In-Ga-Zn oxide (amorphous, 1:3:6 metal atomic ratio), 7 In atoms, defect-free, quenched sample 4 / r2SCAN meta-GGA (remark: not checked against measurements; a learned potential made the glass) / initial-state In 1s core-level shift (CLS) from the mean binding energy of all In sites, averaged over the 3 with 5 O nearest neighbours -0.05 eV / initial-state In 1s core-level shift (CLS) from the mean binding energy of all In sites, averaged over the 4 with 6 O nearest neighbours 0.04 eV
AlMe adsorbed on hydroxylated α-Al2O3(0001), with 15.3 bridging OH per nm², coverage 0.73 per nm², intact / r2SCAN+rVV10 (remark: at best metastable, as a reacted form is lower in r2SCAN+rVV10; a bond of the surface opens) / adsorption-induced deformation energy of the surface 1.20 eV / adsorbate distortion energy 0.03 eV / interaction term of the adsorption energy, with adsorbate and surface in their deformed geometries -2.30 eV / nonlocal vdW term of the adsorption energy -0.25 eV / change in zero-point energy upon adsorption 0.08 eV / maximum harmonic frequency of the adsorbate 3058 cm⁻¹
RuSi (space group Pm-3m), free-standing 0.82 nm thick (110) film, 4 atomic layers / r2SCAN meta-GGA (remark: this method missed its lab check on elements' work functions) / work function 4.93 eV
cubic Nb (space group Im-3m), Re solute–vacancy exchange jump into a neighboring Nb site, 2.86 Å jump with fractional vector 0.5, 0.5, 0.5 / r2SCAN meta-GGA (remark: not checked against measurements) / saddle-point energy relative to the initial state 1.48 eV
isolated neutral Ni–Mo atom pair, lowest electronic state found / scalar-relativistic r2SCAN / excitation energy from the lowest to the next electron configuration found at 1.5 Å 0.34 eV / excitation energy from the lowest to the next electron configuration found at 1.6 Å 0.23 eV / excitation energy from the lowest to the next electron configuration found at 1.8 Å 0.05 eV / excitation energy from the lowest to the next electron configuration found at 2 Å 0.05 eV / excitation energy from the lowest to the next electron configuration found at 2.2 Å 0.01 eV
In-Ga-Zn oxide (amorphous, 2:1:1 metal atomic ratio), O atom (neighbours Ga at 2.04 Å (which has 5 O), In at 2.16 Å (4 O), In at 2.17 Å (7 O), In at 2.32 Å (6 O); 2.62 Å from the defect) at an O vacancy (charge +1; the missing O was bonded to 3 In and 1 Zn; nearest metals In at 1.9 Å, Zn at 2.2 Å, In at 2.3 Å, In at 2.4 Å and Ga at 3.3 Å) / r2SCAN meta-GGA (remark: not checked against measurements; a learned potential made the glass; this form is never the stable one in HSE06) / contact hyperfine parameter for O-17 -79.0 MHz / smallest-magnitude ¹⁷O A-tensor principal component -62.0 MHz / ¹⁷O hyperfine principal value (intermediate in magnitude) -62.0 MHz / principal ¹⁷O HFCC (largest in magnitude) -114 MHz
4-monolayer-thick MoS2 film stacked as AbA BaB AbA BaB, sites lettered from the bottom, anions in capitals / rev-vdW-DF2 with spin-orbit coupling (remark: not checked against measurements) / calculated energy band gap 0.98 eV
CH2C(O)O(ads) on Ru(0001) / rev-vdW-DF2 / adsorbate net charge from Bader charge analysis -0.88 e / adsorbate-induced work function change, one adsorbate per 1.02 nm² 0.00 eV / maximum harmonic vibrational wavenumber of the adsorbate 3077 cm⁻¹